DFT results

r²SCAN predicts that an O vacancy near the interface of amorphous Al2O3 on amorphous InGaZn4O7 (0.1 Å into the amorphous Al2O3 from interface 1) (remark: one site in one model; one charge is only metastable; the same calculation in HSE06 missed its lab check) has a thermodynamic charge-state transition energy (+1/0) measured from the valence band top of amorphous InGaZn₄O₇ of 1.35 eV. HISS gives V_O–S complex near the a-HfO₂/a-InGaZn₄O₇ interface (0.2 Å into the amorphous HfO2 from interface 1) (remark: one site in one model; one charge is only metastable; includes a wider rearrangement of the stack; the same calculation in HSE06 missed its lab check) a thermodynamic charge-state transition energy (+4/+3) measured from the valence band top of amorphous InGaZn₄O₇ of 3.87 eV and a thermodynamic charge-state transition energy (+2/+1) measured from the valence band top of amorphous InGaZn₄O₇ of 3.43 eV.